Ga on As's site near the interface of pseudomorphic Al0.25Ga0.75As on GaAs(001), 4.9 Å into the Al0.25Ga0.75As from interface 1, at a site bonded to 1 Al + 3 Ga; HSE06 (remark: one site in one model; this method missed its lab check); 0/-1 trap level above the Al₀.₂₅Ga₀.₇₅As valence band edge 0.52 eV; CTL (0/-1) depth below the Al₀.₂₅Ga₀.₇₅As CBM 1.05 eV; -1/-2 trap level above the GaAs valence band edge 0.75 eV; CTL (-1/-2) depth below the GaAs CBM 0.49 eV; -1/-2 trap level above the Al₀.₂₅Ga₀.₇₅As valence band edge 0.89 eV; CTL (-1/-2) depth below the Al₀.₂₅Ga₀.₇₅As CBM 0.68 eV